First-principles data

We ran ωB97M-V//r2SCAN+rVV10 on the reaction O-H* + Hf(NMe2)4 → O-Hf(NMe2)3* + HNMe2 (Hf(NMe2)4 = tetrakis(dimethylamido)hafnium) at a full inhibitor layer of benzotriazole (bound by benzotriazole + OH* → C6H4N3* + H2O; 4.2 per nm²) on amorphous HfO2 with 6.7 OH per nm² (1.19 nm² cell) (remark: not checked against measurements; a higher saddle may lie on the way; a surface atom is drawn up, over an unknown barrier; an unconfirmed saddle; one patch of a glass that a learned potential made) and found that its ETS relative to the separated reactants is 2.51 eV, its activation barrier from the adsorbed state is 3.49 eV and its shift of the transition-state energy by the inhibitor, inhibited less uninhibited surface, each at its best site is 4.64 eV.